r2SCAN gives Nb7C3N4 (P-6m2) a formation energy per atom of -0.91 eV per atom.
SevenNet-l3i5 (machine-learned potential) gives AcLaSe3TeTl2 (No. 6) a formation energy per atom of -1.38 eV per atom.
r2SCAN gives Au3Sn2Ge2 (C2/m) a formation energy per atom of 0.04 eV per atom.
PET-OMat-S (machine-learned potential) gives CoIn6Ni (No. 31) a formation energy per atom of -0.04 eV per atom.
PBEsol gives Au4Bi4O4S3Se (No. 44) a formation energy per atom of -0.67 eV per atom.
LDA predicts that Cu4O8Pd (No. 216) (remark: doubtful: it includes the strain energy of another functional's geometry) has a formation energy per atom of -0.44 eV per atom.
HSE06 predicts that Te3Ti2 (No. 12) (remark: doubtful: it includes the strain energy of another functional's geometry) has a formation energy per atom of -0.80 eV per atom.
MACE-MPA-0 (machine-learned potential) gives KNaRbSb (No. 164) a formation energy per atom of -0.42 eV per atom.
PET-OMAD-S (machine-learned potential) predicts that Rh2ScSi2 (No. 139) has a formation energy per atom of -1.09 eV per atom.
LDA predicts that Nb2TaZr (No. 123) has a formation energy per atom of 0.04 eV per atom.
HSE06 predicts that STeY2 (No. 160) (remark: doubtful: it includes the strain energy of another functional's geometry) has a formation energy per atom of -1.92 eV per atom.
LDA gives CuPt2Zn (No. 139) (remark: doubtful: it includes the strain energy of another functional's geometry) a formation energy per atom of -0.35 eV per atom.
LDA gives PtTeSeS3 (P-1) (remark: doubtful: it includes the strain energy of another functional's geometry) a formation energy per atom of -0.21 eV per atom.
HSE06+D3(BJ) predicts that Nb2PtSe6 (No. 12) (remark: doubtful: it includes the strain energy of another functional's geometry) has a formation energy per atom of -0.79 eV per atom.
AM05 predicts that AgCo2Ni (No. 99) (remark: doubtful: it includes the strain energy of another functional's geometry) has a formation energy per atom of 0.22 eV per atom.
HSE06 gives La3CrAl3Ge2 (P-62m) (remark: doubtful: it includes the strain energy of another functional's geometry) a formation energy per atom of -0.67 eV per atom.
HSE06 predicts that La2Pd2Sn (No. 127) (remark: doubtful: it includes the strain energy of another functional's geometry) has a formation energy per atom of -1.06 eV per atom.
PET-OMat-S (machine-learned potential) predicts that AgClHgS (No. 51) has a formation energy per atom of -0.42 eV per atom.
SevenNet-l3i5 (machine-learned potential) predicts that FeIr2Pd (No. 166) has a formation energy per atom of 0.10 eV per atom.
WC gives LaO6Sr2Ta (No. 12) a formation energy per atom of -3.29 eV per atom.
MACE-MPA-0 (machine-learned potential) gives Al4CuIr3 (No. 123) a formation energy per atom of -0.77 eV per atom.
r2SCAN predicts that Ag2AlCu4 (No. 160) has a formation energy per atom of 0.08 eV per atom.
HSE06+D3(BJ) gives Ga2Se4Te (No. 12) a formation energy per atom of -0.49 eV per atom.
r2SCAN-L gives Co3Fe3Ga2 (No. 47) (remark: doubtful: it includes the strain energy of another functional's geometry) a formation energy per atom of -0.16 eV per atom.
AM05 gives Rh2AgAu3Zn6 (I4mm) (remark: doubtful: it includes the strain energy of another functional's geometry) a formation energy per atom of -0.31 eV per atom.
SevenNet-l3i5 (machine-learned potential) gives Hf2TaNbO8 (Cmm2) a formation energy per atom of -2.97 eV per atom.
MS0 predicts that Fe2Ge3Sc2SiZr2 (No. 8) (remark: doubtful: it includes the strain energy of another functional's geometry) has a formation energy per atom of -0.71 eV per atom.
PBEsol gives Co2Fe3Mn2 (No. 12) a formation energy per atom of 0.07 eV per atom.
PBEsol predicts that Cu4Si2Te5Se (P1) has a formation energy per atom of -0.07 eV per atom.
RPA@r2SCAN predicts that Si4SeS3 (P1) has a formation energy per atom of -0.52 eV per atom.
PET-MAD-S 1.6 (machine-learned potential) gives Ga3HfTl6Zr2 (No. 69) a formation energy per atom of -0.06 eV per atom.
r2SCAN gives EuZn2 (No. 74) a formation energy per atom of -0.34 eV per atom.